crystal & space group & theory & result \\
\hline
HgSnGeO$_{5}$ & No. 15 & r2SCAN + SOC & spin splitting ΔE$_{VB}$ 0.00 meV; α (VB spin splitting) 0.00 eV Å; conduction-band spin splitting 0.00 meV; spin-splitting strength α in the conduction band 0.00 eV Å \\
C7H5BF2O3 & P21/c & r2SCAN + SOC & spin splitting ΔE$_{VB}$ 0.00 meV; α (VB spin splitting) 0.00 eV Å; conduction-band spin splitting 0.00 meV; spin-splitting strength α in the conduction band 0.00 eV Å \\
Sc$_{2}$PaIO$_{8}$ & No. 65 & r2SCAN + SOC & spin splitting ΔE$_{VB}$ 0.00 meV; α (VB spin splitting) 0.00 eV Å; conduction-band spin splitting 0.00 meV; spin-splitting strength α in the conduction band 0.00 eV Å \\
NaLi2Sb3S6 & C2/m & r2SCAN + SOC & spin splitting ΔE$_{VB}$ 0.00 meV; α (VB spin splitting) 0.00 eV Å; conduction-band spin splitting 0.00 meV; spin-splitting strength α in the conduction band 0.00 eV Å \\
RaSeS2 & P-421m & r2SCAN + SOC & spin splitting ΔE$_{VB}$ 0.00 meV; conduction-band spin splitting 1 meV; spin-splitting strength α in the conduction band 0.09 eV Å \\
Ra$_{2}$LaTaO$_{6}$ & No. 12 & r2SCAN + SOC & spin splitting ΔE$_{VB}$ 0.00 meV; α (VB spin splitting) 0.00 eV Å; conduction-band spin splitting 0.00 meV; spin-splitting strength α in the conduction band 0.00 eV Å \\
CsLiPb$_{2}$Br$_{6}$ & No. 146 & r2SCAN + SOC & spin splitting ΔE$_{VB}$ 20 meV; α (VB spin splitting) 0.30 eV Å; conduction-band spin splitting 500 meV; spin-splitting strength α in the conduction band 2.1 eV Å \\
NaLi4I5 & I4/mmm & r2SCAN + SOC & spin splitting ΔE$_{VB}$ 0.00 meV; α (VB spin splitting) 0.00 eV Å; conduction-band spin splitting 0.00 meV; spin-splitting strength α in the conduction band 0.00 eV Å \\